formula  system  method  remark  ¹¹⁹Sn isotropic hyperfine parameter [MHz]  anisotropic ¹¹⁹Sn hyperfine coupling constant b (A∥ = a + 2b) [MHz]
cassiterite (tin(IV) oxide)  substitutional chromium impurity at the tin site, charge +2, spin 1, about C2v symmetry, nucleus: Sn with 6 O at 2.02 to 2.24 Å, 3.58 Å from the atom with the most spin, mean of 2 alike  DD-PBE0 on HSE06 geometries  the isotropic part lacks core polarization  -26.0  -0.83